First-principles data

HfPtS3Te in P3m1, +4.5% uniaxial strain along [0001] by r2SCAN+rVV10 → unit-cell parameter a 3.686 Å, c-axis length 12.15 Å, mass density 6.942 g/cm3, mean distance to the closest neighbouring atom 2.531 Å, shortest center-to-vertex distance in the Hf coordination polyhedron 2.546 Å, longest Hf bond length in the first coordination shell 2.563 Å
trigonal SrZn₇O₈ in No. 156, with the lattice vectors of CaZn₇O₈ by r2SCAN → hole effective mass (harmonic mean over directions) 0.782 m_e
HfTiV2Si4 in Pmmm by HSE06 → computed VBM–CBM gap 0.00 eV
orthorhombic lead iron tantalate in No. 25 by PBEsol (remark: not the ground state) → net magnetic moment μ 0.38 μB per atom